{"formula": "Bi2MgZrO6", "sg": "No. 146", "case": "element: O, temperature: 1200, vacancies: 2", "xc": "PET-MAD corrected by r²SCAN, by classical dynamics", "activation energy of oxygen self-diffusion with 2% vacancies on the oxygen sublattice from molecular dynamics with a DFT-corrected interatomic potential [eV]": 0.58}
{"formula": "monoclinic samarium niobate", "xc": "PET-OMat corrected by r²SCAN, by classical dynamics", "activation energy of oxygen self-diffusion with 2% vacancies on the oxygen sublattice from molecular dynamics with a DFT-corrected interatomic potential [eV]": 0.49, "log₁₀ of the oxygen self-diffusion coefficient (or its upper limit) from molecular dynamics with a DFT-corrected interatomic potential at 1200 K with 2% of O sites vacant [cm²/s]": -6.81, "log₁₀ σ_O (ionic, 1200 K, 2% of O sites vacant, value or upper limit) [log₁₀ of S/cm]": -1.42}
{"formula": "Ba2HfZrO6", "sg": "Fm-3m", "case": "element: O, temperature: 1200, vacancies: 2", "xc": "PET-MAD corrected by r²SCAN, by classical dynamics", "activation energy of oxygen self-diffusion with 2% vacancies on the oxygen sublattice from molecular dynamics with a DFT-corrected interatomic potential [eV]": 0.82}